First-principles data

r²SCAN gives Cl occupying Ir sites at the coincidence-lattice interface of IrAl(110) against Ta-terminated TaN(0001) (WC structure) (one solute per 1.14 nm² of interface, lattice-matched at 9:16 surface cells with a 5.9° twist, mismatch strain of -0.4% and -4.2% taken up by TaN) (remark: not checked against measurements; an idealized interface, with no sites tried inside the TaN; the host has moments that may be an artifact; the conductor would break within itself first) a ΔEFS of a substitutional solute, bulk IrAl site to IrAl fracture surface (negative if bound) of -5.30 eV.